DFT results

We ran DFT-HSE06 on the (100) tetragonal WCo₃ surface (I4/mmm, tetragonal) (3.6 Å film) (remark: doubtful) and found that its work function is 4.4 eV.
When a neutral boron antisite on the aluminum site (B_Al) in monoclinic GaAlBN₃ (Cc, monoclinic) (36-atom cell) is calculated with DFT-HSE06, the average outward movement of the atoms coordinating the defect site is -0.202 Å and the maximum host-atom displacement is 0.215 Å.
When a phosphorus atom occupying an oxygen lattice site (P_O) (6-fold site) in tetragonal BaLa₂PdO₅ (P4/mbm, tetragonal) (1 in 20) is calculated with TM, the total spin magnetic moment of the cell is 0.999 Bohr magnetons and the largest single-site spin moment (m_max) is 0.250 Bohr magnetons.
We ran DFT-PBEsol on the (110) full-Heusler HfNi₂Sn surface (4.4 Å film) and found that its work function is 4.3 eV.
We ran TM on the (010) monoclinic ZrNbNiP surface (P2₁/m, monoclinic) (5.3 Å film) and found that its electronic DOS in a window of about ±0.2 eV centered on the Fermi energy is 0.989 states/eV per atom.
When the (11-20) surface of AuCoO2 (R-3m) (10.0 Å film) is calculated with DFT-r2SCAN, the work function is 4.9 eV.
When a gold atom occupying a silver lattice site (Au_Ag) in tetragonal Ca₄MgAg (P4/mmm, tetragonal) (1 in 4) is calculated with rev-vdW-DF2 (remark: doubtful: it includes the strain energy of another functional's geometry), the energy of substitution is -1.1 eV.
We ran DFT-r2SCAN on tetragonal Ag₄Sn (I4/m, tetragonal) and found that its electronic DOS in a window of about ±0.2 eV centered on the Fermi energy is 0.257 states/eV per atom.
When tetragonal BeZn₃S₄ (I4̄2m, tetragonal) is calculated with DFT-HSE06, the m_e* is 0.23 m_e.
When a selenium atom occupying a tellurium lattice site (Se_Te) in orthorhombic K₂HgTe₂ (Ibam, orthorhombic) (1 in 12) is calculated with DFT (LDA) (remark: doubtful: it includes the strain energy of another functional's geometry), the energy of substitution is -0.2 eV.
When the (110) surface of Fe4Pt (I4/m) (4.6 Å film) is calculated with PBEsol+DMFT, the largest long-lived d-shell local moment in the paramagnetic state is 2.822 Bohr magnetons and the max. d-shell μ_inst is 2.933 Bohr magnetons.
We ran DFT-HSE06 on the (100) surface of Zr4N3 (I4/mmm) (9.1 Å film) and found that its calculated band gap is 0.0 eV.
We ran r²SCAN+rVV10 on a manganese atom occupying a silicon lattice site (Mn_Si) in 1T-SiTe₂ (1 in 9) and found that its lattice parameter a is 3.779 Å, its unit-cell parameter c is 6.771 Å, its mean distance between the dopant and its 6 nearest neighbours is 2.685 Å and its volume change per atom is -0.007 %.
We ran HSEsol on a manganese atom occupying a magnesium lattice site (Mn_Mg) in monoclinic BaSr₂Mg (C2/m, monoclinic) (1 in 8) and found that its electronic DOS in a window of about ±0.4 eV centered on the Fermi energy is 0.918 states/eV per atom, its spin polarization ratio near the Fermi energy is -1.00 %, its total spin magnetic moment of the cell is 4.587 Bohr magnetons and its largest single-site spin moment (m_max) is 4.931 Bohr magnetons.
We ran DFT-r2SCAN on the (11-20) surface of Mg4Ag3Ge (R-3m) (11.6 Å film) and found that its γ_surf is 0.8 J m-2.
We ran DFT-r2SCAN on Mn2Al3Ga3 (C222) (remark: doubtful: two programs disagree under PBEsol) and found that its bulk modulus B is 72 GPa.
We ran DFT-r2SCAN on tetragonal PbTe₃ (P4/nmm, tetragonal) and found that its calculated band gap is 0.0 eV.
We ran DFT-r2SCAN on the (100) surface of ScRu4Sn3 (I4/mmm) (4.5 Å film) and found that its electronic DOS in a window of about ±0.2 eV centered on the Fermi energy is 1.443 states/eV per atom.
When Ga substituting for Sn (site 2 of 3) in Sn3Si13 (Pm) (1 in 6) is calculated with DFT-r2SCAN, the energy of substitution is -0.4 eV.
When orthorhombic YNiGa (Pnma, orthorhombic) is calculated with DFT-r2SCAN, the electronic DOS in a window of about ±0.4 eV centered on the Fermi energy is 0.646 states/eV per atom.
We ran MS-B86bl on the (110) monoclinic Na₅H₄F surface (C2/m, monoclinic) (9.5 Å film) (remark: doubtful: it includes the strain energy of another functional's geometry) and found that its γ_surf is 0.5 J m-2.
When Fe4Co2SnSi (P-4m2) is calculated with DFT (LDA), the electronic DOS in a window of about ±0.4 eV centered on the Fermi energy is 0.872 states/eV per atom, the spin polarization ratio near the Fermi energy is -23.73 % and the largest single-site spin moment (m_max) is 2.610 Bohr magnetons.
When As substituting for Si (site 3 of 5) in Si5C (P2/m) (1 in 20) is calculated with r²SCAN+SOC, the energy of substitution is -0.2 eV.
We ran DFT-HSE06 on the (010) orthorhombic Y₂Ni₂Ga surface (Immm, orthorhombic) (5.3 Å film) and found that its calculated band gap is 0.0 eV.